Calculated properties

compound; case; theory; remark; n-type Schottky barrier shift at the top interface with respect to the stoichiometric case [eV]
short-circuited TiN(111)/Pca2_1-ZrO2(001)/TiN(111) heterostructure with each electrode terminated by its Ti plane; 8 cation planes thick, rock-salt TiN strained to fit the film, abrupt single-domain model, polarization counted from cubic fluorite, with 1/2 N added for each outermost cation at its top interface, polarized toward the top interface; r2SCAN+rVV10; "not checked against measurements; a band edge is near the Fermi level in r2SCAN+rVV10, so carriers may spill into the film in the reference capacitor; electrons in the film probably pin an interface's barrier in the reference capacitor"; 0.26
short-circuited TiN(111)/Pca2_1-Hf0.5Zr0.5O2(001)/TiN(111) heterostructure with each electrode terminated by its Ti plane; 8 cation planes thick, ordered alloy, rock-salt TiN strained to fit the film, abrupt single-domain model, polarization counted from cubic fluorite, with 1/6 O removed for each outermost cation at its top interface, polarized toward the top interface; RPBE on r2SCAN+rVV10 geometries; "not checked against measurements; a band edge is near the Fermi level in r2SCAN+rVV10, so carriers may spill into the film; electrons in the film probably pin an interface's barrier; the reference film became distorted at an interface"; -0.05
Pca2_1 Hf0.5Zr0.5O2(001) ferroelectric capacitor with RuAl(110) top and bottom electrodes in short circuit; 8 cation planes thick, ordered alloy, CsCl-type RuAl strained to fit the film, abrupt single-domain model, polarization counted from cubic fluorite, with 1/2 O added for each outermost cation at its top interface, polarized toward the top interface; RPBE on r2SCAN+rVV10 geometries; not checked against measurements; -0.02
ferroelectric Pca2_1 HfO2(001) film sandwiched between W(110) electrodes under short-circuit conditions; 8 cation planes thick, bcc W strained to fit the film, abrupt single-domain model, polarization counted from cubic fluorite, with 1/2 O added for each outermost cation at its top interface, polarized away from the top interface; PBEsol on r2SCAN+rVV10 geometries; not checked against measurements; 0.11
ferroelectric Pca2_1 Hf0.5Zr0.5O2(001) film sandwiched between W(110) electrodes under short-circuit conditions; 8 cation planes thick, ordered alloy, bcc W strained to fit the film, abrupt single-domain model, polarization counted from cubic fluorite, with V in place of all the outermost cations and 1/2 O added for each outermost cation at its top interface, polarized away from the top interface; PBEsol on r2SCAN+rVV10 geometries; "not checked against measurements; sensitive to spin"; 0.44
a shorted capacitor of polar (Pca21) HfO2 (001) between Mo(110) electrodes; 8 cation planes thick, bcc Mo strained to fit the film, abrupt single-domain model, polarization counted from cubic fluorite, with 1/2 H added for each outermost cation at its top interface, polarized toward the top interface; r2SCAN+rVV10; not checked against measurements; -0.12
ferroelectric orthorhombic (Pca2_1) Hf0.5Zr0.5O2(111) sandwiched between short-circuited Pt(111) electrodes; 6 cation planes thick, ordered alloy, fcc Pt strained to fit the film, abrupt single-domain model, polarization counted from cubic fluorite, with Y in place of all the outermost cations and 1/2 O removed for each outermost cation at its top interface, polarized toward the top interface; LDA on r2SCAN+rVV10 geometries; "not checked against measurements; an electrode reconstructed; an electrode reconstructed in the reference capacitor"; 0.28
short-circuited IrO2(100)/Pca2_1-Hf0.5Zr0.5O2(001)/IrO2(100) heterostructure with each electrode terminated by its O plane; 8 cation planes thick, ordered alloy, rutile IrO2 strained to fit the film, abrupt single-domain model, polarization counted from cubic fluorite, with 1/2 O added and 1/2 H added for each outermost cation at its top interface, polarized away from the top interface; r2SCAN+rVV10; "not checked against measurements; the reference film became distorted at an interface"; 0.23